DFT results

According to r2SCAN, Li$_{2}$ThP$_{2}$ in P-3m1 has a volumetric mass density of 4.92 g/cm3, an energy above the convex hull of competing phases of -44 meV atom⁻¹ and a crystal binding energy relative to isolated atoms of 4.40 eV atom⁻¹.
At the r2SCAN, of the electrons alone, at long wavelengths level, Na2PtS2 in Cmc21 shows a n$_{max}$ − n$_{min}$ of 0.813 and a refraction index of 2.398.
At the r2SCAN level, NaSrAg$_{2}$As$_{2}$ in P-3m1 shows a volumetric mass density of 5.58 g/cm3, an energy above the convex hull of competing phases of 54 meV atom⁻¹, a crystal binding energy relative to isolated atoms of 2.97 eV atom⁻¹ and a density of states at the Fermi energy of 0.29 per eV per atom.
According to r2SCAN+rVV10, Na$_{5}$PS$_{4}$Br$_{2}$ in Amm2 has a max. k_t² of 18.7 %, a highest longitudinal piezoelectric stress constant of 0.65 C m⁻², a largest transverse piezoelectric stress coefficient e$_{31}$,f of a film clamped in plane of 1.47 C m⁻², a maximum piezoelectric energy-harvesting FOM (e$_{31}$,f)²/(ε_0ε_r) of 16.0 GPa, a piezoelectric d coefficient for hydrostatic loading of 8.0 pC/N and a lowest principal piezoelectric d coefficient (E ∥ polar axis) of -18.2 pC/N.
At the r2SCAN+D4 level, Y$_{2}$UO$_{6}$ in Immm shows a volumetric mass density of 7.61 g/cm3 and an energy above the convex hull of competing phases of -44 meV atom⁻¹.
At the r2SCAN level, Rh2CdIn in Fm-3m shows a cell volume per atom of 16.3 Å³/atom.
According to HSE06, Rb2C2 in P-62m has a theoretical smallest valence-to-conduction band separation at the same k-point of 4.65 eV.
At the HSE06 level, PtSc$_{6}$Cl$_{10}$ in P-1 shows a theoretical bandgap of 1.24 eV.
At the r2SCAN, averaged at 300 K level, La$_{2}$MgGeO$_{6}$ in Fm-3m shows an avg. m$_{h}$* of 1.72 m_e.
At the r2SCAN level, Mg$_{3}$In$_{2}$N in R-3m shows a volumetric mass density of 4.66 g/cm3, an energy above the convex hull of competing phases of 47 meV atom⁻¹, a crystal binding energy relative to isolated atoms of 2.86 eV atom⁻¹ and a density of states at the Fermi energy of 0.18 per eV per atom.
Measurements on Mg2SiO4 (Pnma) find a formation enthalpy of -2174 kJ/mol, or -3.2189 eV/atom (298 K). At the HSE06 level, Mg2SiO4 in I4/mmm shows a heat of formation of -2.55 eV atom⁻¹.
At the r2SCAN, from the optical spectrum level, cubic perovskite PbMoO3 in Pm-3m shows a plasma frequency of the Drude term of 3.22 eV.
According to r2SCAN, Rb$_{2}$CaNiH$_{6}$ in Fm-3m has a heat of formation of -0.25 eV atom⁻¹.
According to r2SCAN, ZrZnGe in I4/mmm has a room-temperature resistivity of 28.8 μΩ cm.
According to r2SCAN, ThSbSe in P4/nmm has a cell volume per atom of 26.9 Å³/atom.
At the harmonic phonons (r2SCAN+U, with PBEsol+U's Born charges) level, Li$_{2}$NiMnO$_{4}$ in P2/c shows a minimum Γ-point optical phonon frequency using r2SCAN with a Hubbard U correction (imaginary modes negative) of 183 cm^-1, a r2SCAN+U maximum zone-center phonon frequency without the nonanalytic correction of 629 cm^-1, a lowest phonon frequency at cell-doubling wave vectors (r2SCAN+U, negative if imaginary) of 84 cm^-1, a lowest phonon frequency ω$_{min}$ in r2SCAN+U (negative if imaginary, otherwise set to 0) of 0 cm^-1, a phonon ω$_{max}$ (r2SCAN+U) of 685 cm^-1 and a r²SCAN+U mean phonon frequency ⟨ω⟩ of 384 cm^-1.